Simulation summary

With r²SCAN, we obtain for the recoil ejection of O from the surface of bare α-Al2O3(0001) (kick 25° from the outward normal at a random open azimuth to the O atom, which has 3 O-Al bonds to the surface and lies 0.14 Å below the highest atom, 1.37 nm² cell at 0 K) a mean length of its O-Al bonds to the surface (before the kick) of 1.79 Å, a Bader charge on the kicked O atom before the kick of -1.64 e and an average net atomic charge (Bader) per Al atom bonded to it before the recoil is applied of 2.49 e.